hybrid DFT (HSE06) gives the boron-arsenic pair (B_Si–As_Si) in 4H-carborundum (lowest-energy structure taken separately for each charge) (remark: not checked against measurements) a hydrostatic strain-induced shift in formation energy for charge state q = 0 at ΔV/V = -1.5% of -104 meV, a hydrostatic strain-induced shift in formation energy for charge state q = 0 at ΔV/V = +1.5% of 100 meV, a change in defect formation energy at -2% biaxial strain in the (001) plane for charge state 0 of -271 meV, a change in defect formation energy at +2% biaxial strain in the (001) plane for charge state 0 of 232 meV, a change in defect formation energy at -1% strain under uniaxial stress along [100] for charge state 0, most favorable orientation of -52 meV and a change in defect formation energy at +1% strain under uniaxial stress along [100] for charge state 0, most favorable orientation of 48 meV.